Calculated properties

Task: estimate the r²SCAN result for ScGaAlP3 in C222.
Answer: mixing energy relative to Ga2AlP3 and Sc2AlP3 in the C222 structure 45.69 meV atom⁻¹